Simulation summary

gas-phase electron-impact dissociative ionization Ru(O2CH)2 + e⁻ → O2CH⁺ (rearranged) + Ru(O2CH) + 2e⁻ by ωB97M-V//ωB97X-D3(BJ) (remark: not checked against measurements) -> thermochemical threshold energy at 0 K 11.93 eV
dissociative electron capture by gaseous PHCl2 to give PCl2 + H⁻ by r2SCAN-D4//ωB97X-D3(BJ) (remark: not checked against measurements) -> thermochemical threshold energy at 0 K 2.21 eV
gas-phase ion-pair formation e⁻ + BMe2F → BMeF⁺ + CH3⁻ + e⁻ by B2GP-PLYP-D3(BJ)//ωB97X-D3(BJ) (remark: not checked against measurements) -> thermochemical threshold energy at 0 K 11.38 eV
gas-phase electron-impact dissociative ionization ClF2 + e⁻ → F⁺ + ClF + 2e⁻ by ωB97M-V//ωB97X-D3(BJ) (remark: not checked against measurements) -> thermochemical threshold energy at 0 K 18.17 eV
gas-phase dissociative ionization e⁻ + SnCl3(NEt2) → SnCl3 + NEt2⁺ (rearranged) + 2 e⁻ by r2SCAN-D4//ωB97X-D3(BJ) (remark: not checked against measurements) -> thermochemical threshold energy at 0 K 7.47 eV
gas-phase dissociative ionization e⁻ + SiMe2(NCO) → SiMe2⁺ + NCO + 2 e⁻ by r2SCAN-D4//ωB97X-D3(BJ) (remark: not checked against measurements) -> thermochemical threshold energy at 0 K 11.78 eV
the gas-phase dissociative ionization e⁻ + Sc(SiH3)Cl2 → ScCl2 + SiH3⁺ + 2 e⁻ by r2SCAN-D4//ωB97X-D3(BJ) (remark: not checked against measurements) -> thermochemical threshold energy at 0 K 10.66 eV
the gas-phase dissociative ionization e⁻ + TaFCl3 → TaCl3⁺ + F + 2 e⁻ by PBE0-D3(BJ)//ωB97X-D3(BJ) (remark: not checked against measurements) -> thermochemical threshold energy at 0 K 13.33 eV
gas-phase DEA channel NClBr + e⁻ → NBr⁻ (as loosely bound fragments) + Cl by ωB97M-V//ωB97X-D3(BJ) (remark: not checked against measurements) -> thermochemical threshold energy at 0 K 0.84 eV
the gas-phase dissociative electron attachment e⁻ + Ge(OH)2 → Ge(OH)⁻ + OH by ωB97M-V//ωB97X-D3(BJ) (remark: not checked against measurements) -> thermochemical threshold energy at 0 K 3.98 eV
dissociative electron capture by gaseous SiF2I2 to give SiF2I + I⁻ by PBE0-D3(BJ)//ωB97X-D3(BJ) (remark: not checked against measurements) -> thermochemical threshold energy at 0 K 0.17 eV
the gas-phase dissociative ionization e⁻ + GaMe2(StBu) → GaMe2 + StBu⁺ (rearranged) + 2 e⁻ by B2GP-PLYP-D3(BJ)//ωB97X-D3(BJ) (remark: not checked against measurements) -> thermochemical threshold energy at 0 K 10.00 eV
dissociative electron ionisation of isolated Ir(PF3) (products: Ir, PF3⁺, 2 e⁻) by B2GP-PLYP-D3(BJ)//ωB97X-D3(BJ) (remark: not checked against measurements; includes a large, rough spin-orbit shift) -> thermochemical threshold energy at 0 K 14.04 eV
the gas-phase dissociative ionization e⁻ + Ti(O)H → TiO + H⁺ + 2 e⁻ by ωB97M-V//ωB97X-D3(BJ) (remark: not checked against measurements) -> thermochemical threshold energy at 0 K 16.12 eV
gas-phase dissociative ionization e⁻ + Me2SO2 → CH3SO2CH2⁺ (rearranged) + H + 2 e⁻, parent molecule: dimethyl sulfone by PBE0-D3(BJ)//ωB97X-D3(BJ) (remark: not checked against measurements) -> thermochemical threshold energy at 0 K 11.90 eV
dissociative electron attachment to gas-phase In(SiH3)3 forming SiH3⁻ and In(SiH3)2 by B2GP-PLYP-D3(BJ)//ωB97X-D3(BJ) (remark: not checked against measurements) -> thermochemical threshold energy at 0 K 1.34 eV
gas-phase ion-pair formation e⁻ + Te(OH)(OiPr) → Te(OiPr)⁺ + OH⁻ + e⁻ by PBE0-D3(BJ)//ωB97X-D3(BJ) (remark: not checked against measurements) -> thermochemical threshold energy at 0 K 9.18 eV
N⁺ + CHCC⁻ ion-pair channel of gas-phase HC3N under electron impact, parent molecule: cyanoacetylene by B2GP-PLYP-D3(BJ)//ωB97X-D3(BJ) (remark: not checked against measurements; a ground state's spin is unsure) -> thermochemical threshold energy at 0 K 21.13 eV
dissociative electron attachment to gas-phase GeF(NH2)3 forming NH2⁻ and GeF(NH2)2 by PBE0-D3(BJ)//ωB97X-D3(BJ) (remark: not checked against measurements) -> thermochemical threshold energy at 0 K 3.12 eV
the gas-phase ion-pair formation e⁻ + MoHF2 → MoF2⁺ + H⁻ + e⁻ by B2GP-PLYP-D3(BJ)//ωB97X-D3(BJ) (remark: not checked against measurements) -> thermochemical threshold energy at 0 K 10.86 eV
gas-phase ion-pair formation e⁻ + Mo(iPrCp)2H → Mo(iPrCp)2⁺ + H⁻ + e⁻ by ωB97M-V//ωB97X-D3(BJ) (remark: not checked against measurements) -> thermochemical threshold energy at 0 K 7.48 eV
dissociative electron capture by gaseous LuOF to give LuF + O⁻ by B2GP-PLYP-D3(BJ)//ωB97X-D3(BJ) (remark: not checked against measurements) -> thermochemical threshold energy at 0 K 3.69 eV
the gas-phase dissociative ionization e⁻ + ZrCl4(thf) → ZrCl4 + THF⁺ + 2 e⁻, thf: tetrahydrofuran by PBE0-D3(BJ)//ωB97X-D3(BJ) (remark: not checked against measurements) -> thermochemical threshold energy at 0 K 9.93 eV
the gas-phase ion-pair formation e⁻ + CHFI2 → CFI2⁺ + H⁻ + e⁻ by ωB97M-V//ωB97X-D3(BJ) (remark: not checked against measurements) -> thermochemical threshold energy at 0 K 10.92 eV
gas-phase dissociative electron attachment e⁻ + SiMe3(CH2tBu) → SiMe2(CH2tBu) + CH3⁻ by B2GP-PLYP-D3(BJ)//ωB97X-D3(BJ) (remark: not checked against measurements) -> thermochemical threshold energy at 0 K 3.83 eV
gas-phase dissociative electron attachment e⁻ + nPrSH → C2H5⁻ + CH2SH, parent molecule: 1-propanethiol by B2GP-PLYP-D3(BJ)//ωB97X-D3(BJ) (remark: not checked against measurements) -> thermochemical threshold energy at 0 K 3.74 eV
gas-phase DI channel e⁻ + SiHBr2 → 2e⁻ + SiBr2⁺ + H by PBE0-D3(BJ)//ωB97X-D3(BJ) (remark: not checked against measurements) -> thermochemical threshold energy at 0 K 11.18 eV
gas-phase dissociative electron attachment e⁻ + HiPr-amd → CH3CHNC(CH3)NHCH(CH3)2 + CH3⁻, parent molecule: N,N'-diisopropylacetamidine by PBE0-D3(BJ)//ωB97X-D3(BJ) (remark: not checked against measurements) -> thermochemical threshold energy at 0 K 3.07 eV
gas-phase DI channel e⁻ + MnCl(CO)3 → 2e⁻ + Mn(CO)3⁺ + Cl by B2GP-PLYP-D3(BJ)//ωB97X-D3(BJ) (remark: not checked against measurements) -> thermochemical threshold energy at 0 K 11.41 eV
formation of a rearranged SbOCl2⁺ ion via e⁻ + SbOCl3 → SbOCl2⁺ + Cl + 2e⁻ in the gas phase by ωB97M-V//ωB97X-D3(BJ) (remark: not checked against measurements) -> thermochemical threshold energy at 0 K 11.85 eV
gas-phase ion-pair formation e⁻ + InMe2(hfac) → InMe2⁺ + hfac⁻ + e⁻, hfac: hexafluoroacetylacetonato by PBE0-D3(BJ)//ωB97X-D3(BJ) (remark: not checked against measurements) -> thermochemical threshold energy at 0 K 6.16 eV
gas-phase dissociative ionization e⁻ + GeCl4(py) → GeCl3(py) + Cl⁺ + 2 e⁻, py: pyridine by PBE0-D3(BJ)//ωB97X-D3(BJ) (remark: not checked against measurements) -> thermochemical threshold energy at 0 K 16.21 eV